Simulation summary

Within DFT (PBEsol), rhombohedral Mg2LaSbO6 (space group R-3) is found to have a formation energy per atom of -2.51 eV/atom.
Within DFT (r2SCAN), orthorhombic BaLaAuSi3 (space group Amm2) is found to have a formation energy per atom of -0.68 eV/atom.
tetragonal lead zirconate titanate 50/50 (space group I4mm) was studied in MACE-MPA-0 (machine-learned potential), where its formation energy per atom equals -2.51 eV/atom.
Within PBE+D3(BJ), trigonal MoVSTe3 (space group P3m1) is found to have a formation energy per atom of -0.46 eV/atom.
rhombohedral InGa2AlSe6 (space group R3) was studied in revPBE+D3(BJ), where its formation energy per atom equals -0.53 eV/atom.
Within PET-OMAD-S (machine-learned potential), rhombohedral GeSi5C5Sn (space group R3) is found to have a formation energy per atom of 0.08 eV/atom.
monoclinic Sn3SiO8 (space group P2/m) was studied in DFT (PBEsol), where its formation energy per atom equals -1.94 eV/atom.
hexagonal SiGe2 (space group P-6m2) was studied in DFT (PBE), where its formation energy per atom equals 0.04 eV/atom.
hexagonal W2Cr5N7 (space group P-6m2) was studied in DFT-LDA (remark: doubtful: it includes the strain energy of another functional's geometry), where its formation energy per atom equals -0.78 eV/atom.
tetragonal KFe2As2 (space group I4/mmm) was studied in DFT (PBEsol) (remark: doubtful: it includes the strain energy of another functional's geometry), where its formation energy per atom equals -0.29 eV/atom.
rhombohedral MgHfBi2 (space group R-3m) was studied in PET-OMAD-S (machine-learned potential), where its formation energy per atom equals -0.13 eV/atom.
Ge3SiC2 (space group P3m1) was studied in DFT (PBEsol) (remark: doubtful: it includes the strain energy of another functional's geometry), where its formation energy per atom equals 0.36 eV/atom.
YLuTa2O8 (space group P2) was studied in MACE-MPA-0 (machine-learned potential), where its formation energy per atom equals -3.45 eV/atom.
Within PW91, hexagonal zirconium mononitride (space group P63/mmc) (remark: doubtful: it includes the strain energy of another functional's geometry) is found to have a formation energy per atom of -1.75 eV/atom. As measured, ZrN (B1, Fm-3m) has a formation enthalpy of -365.5 kJ/mol, or -1.894 eV/atom.
tetragonal Ba2HfTe4 (space group I4/mmm) was studied in DFT (PBE), where its formation energy per atom equals -1.29 eV/atom.
Within DFT-LDA, trigonal NiAg2In (space group P3m1) (remark: doubtful: it includes the strain energy of another functional's geometry) is found to have a formation energy per atom of 0.14 eV/atom.